Simulation summary

We ran RPBE-D3(0) on r2SCAN+rVV10 geometries on one NH3 molecule on a suspended 1H-MoS2 monolayer with a nanopore of one ring, three Mo and three S columns missing (remark: r2SCAN+rVV10 missed its lab check on the few such cases measured; the empty sheet may be in a higher spin state; one such state, which may not be the lowest) and found that its energy with respect to the free gas in the chemisorbed configuration is -1.83 eV.
We ran harmonic transition-state theory on r2SCAN+rVV10//rev-vdW-DF2 on the reaction H2* → 2 H* on Al-terminated Al3Ta(110) precovered with 10.0 C per nm² (1.4 nm² cell) (remark: the same calculation in rev-vdW-DF2 missed its lab check on clean surfaces' barriers; the surface itself rearranges; the layer rearranges into a lower form than its reference; counts from the reactant's rearranged layer; may include a further rebuilding of the surface; the products may have a lower form, or attract; a lower path may have been missed) and found that its log10 of the backward rate constant in site⁻¹ s⁻¹ at 300 °C and unit coverages is 2.1.
We ran G0W0@ωB97X-D3(BJ)//ωB97X-D3(BJ) on gaseous BMe2(SMe) (name: (methanethiolato)dimethylborane) and found that its ionization energy of occupied level 1, counted from the highest, degenerate levels grouped is 9.6 eV, its ionization energy of occupied level 2, counted from the highest, degenerate levels grouped is 10.6 eV, its ionization energy of occupied level 3, counted from the highest, degenerate levels grouped is 11.4 eV, its ionization energy of occupied level 4, counted from the highest, degenerate levels grouped is 12.6 eV, its ionization energy of occupied level 5, counted from the highest, degenerate levels grouped is 13.8 eV and its ionization energy of occupied level 6, counted from the highest, degenerate levels grouped is 14.4 eV.
We ran TASK on Ga interstitial near the amorphous HfO2/amorphous In3GaZn2O8 interface (7.0 Å into the amorphous In3GaZn2O8 from interface 2, bonded to 4 O at charge +3) (remark: one site in one model; shallow levels aren't counted) and found that its only stable charge state within the gap of amorphous In3GaZn2O8 is 3 e.
When an intermediate formed when HfH2(CH3O)2 undergoes gas-phase ligand exchange with BH3 to yield HfH3(CH3O) and BH2OCH3 (singlet, with both the old and the new bonds) is calculated with ωB97X-D3(BJ), the entropy difference ΔS vs. free reactants (298 K, 1 bar) is -177.4 J/(mol K), the length of the additional Hf-B bond between the two reactants is 2.39 Å, the Mayer bond order of the additional Hf–B bond between the two reactants is 0.29, the length of the additional Hf-H bond between the two reactants is 2.24 Å, the Mayer bond order of the additional Hf–H bond between the two reactants is 0.21 and the Hirshfeld fragment charge (first reactant) is 0.14 e.
We ran RPBE//rev-vdW-DF2 on the reaction AlI3* → AlI2* + I* on Al/Co-terminated CoAl(110) precovered with 3.3 PF3 per nm² (0.91 nm² cell) (remark: the layer rearranges into a higher form than its reference, and a lower one may exist) and found that its TS energy vs. gas-phase reactant is 0.61 eV and its transition-state energy relative to that on the clean surface, both referenced to the gas phase is 2.59 eV.
We ran HSE06 (partly with r2SCAN force constants) + T-matrix and Boltzmann transport on a Cr_Ga center in GaN (neutral, 3 unpaired electrons, averaged over directions) (remark: the same calculation in r2SCAN missed its lab check; leaves out scattering by the defect's spin or reorientation; from a small supercell, whose images affect the defect strongly; the force constants are rough) and found that its critical defect concentration for a 10% drop in κL at 300 K is 9.3e+18 cm⁻³ and its critical defect concentration for a 50% drop in κL at 300 K is 1.3e+20 cm⁻³.
When the reaction H* + H* → H2(g) (recombinative desorption) at neighbouring atoms of two dimers in one row (Si-H and Si-H) on H-covered Si0.25Ge0.75(001)-2×1, strained to the lattice of Si (−3.0%) (2.36 nm² cell) is calculated with r2SCAN+rVV10 (remark: one random arrangement of the alloy; so low a frequency is only rough), the lower bound on the magnitude of the TS imaginary frequency is 194 cm⁻¹.
We ran DFT (r2SCAN) on an O atom (of a hydroxyl; neighbours Zn at 1.91 Å (which has 4 O), Zn at 2.03 Å (4 O), Zn at 2.19 Å (5 O); H at 1.027 Å; 1.03 Å from the defect) at interstitial H (charge -1; as a hydroxyl; nearest metals Zn at 2.2 Å, Zn at 2.4 Å, Zn at 2.5 Å, Zn at 2.6 Å and Zn at 2.7 Å) in amorphous gallium-zinc oxide (1:2 Ga:Zn) (remark: not checked against measurements; a learned potential made the glass; metals trap two of the electrons, and in HSE06 such forms are almost never as stable as charge +1; includes a lasting rearrangement of the glass; without the cell's charged background, about 0.2 eV higher per unit of positive charge; with the core hole its sign may differ) and found that its ΔEB(O 1s, initial state) with respect to the pristine-film O average is 0.11 eV and its change in the atom's initial-state O 1s binding energy on introducing the defect is 0.22 eV.
We ran transition-state theory on r2SCAN+rVV10 on the reaction N-AlH2(NMe3)* + NH3 → N-AlH(NH2)(NMe3)* + H2 (co-reactant's ligand exchange; following N-H* + AlH3(NMe3) → N-AlH2(NMe3)* + H2; the grafted Al is bonded to one N and two NH2 of the surface) on (NH2 + H)/AlN(10-10) at a coverage of one NH2 on each surface Al and one H on each surface N (0.93 nm² cell) (remark: this method missed its lab check on barriers) and found that its log10 of the rate constant (s⁻¹) for reaction from the adsorbed state at 300 °C is 5.7 and its log10 of the rate constant (s⁻¹) for reaction from the adsorbed state at 400 °C is 6.7.
When the band of the antisymmetric deformation of CH3 bonded to Si (4 modes per cell) at the reacting site after the step O-H* + O-SiMe2(NMe2)* → (O)2SiMe2* + HNMe2 (earlier: SiMe2(NMe2)2 binds at O-H and loses NMe2 as HNMe2) on amorphous InGaZnO4 with 6.9 OH per nm² (1.2 nm² cell) is calculated with r2SCAN+rVV10 (remark: not checked against measurements; one small patch, and a learned potential made the glass; the product may have lower forms), the IR intensity per cell from the dynamic dipole normal to the surface is 1.9 km/mol.
We ran HISS on an O vacancy with added H and OH near the interface of nitrided SiO2 on the polar faces of 4H-SiC (0.9 Å into the amorphous SiO2 from interface 1, the Si face, (0001), of 4H-SiC against nitrided SiO2) (remark: one site in one model; a metastable level in HSE06; a lower structure may be missing; its rebonding leaves an atom further out short of a bond; the defect moves or rebonds away from this site; the same calculation in HSE06 missed its lab check) and found that its +2/+1 trap level above the valence band edge of 4H-SiC is 2.79 eV.